{"formula": "orthorhombic BiInO₃ (010)/orthorhombic Zn₂SnO₄ (010) [spinel (110)] interface", "xc": "r²SCAN+rVV10", "work of separation [J/m²]": 1.81, "shortest distance across [Å]": 1.99, "interface dipole [eV]": -0.409}
{"formula": "P63/mmc MoS2(0001) on F-43m ZnTe(111)B", "xc": "r²SCAN+rVV10 with HSE06 band edges", "valence offset (film less substrate) [eV]": -1.02, "conduction offset (film less substrate) [eV]": -1.61}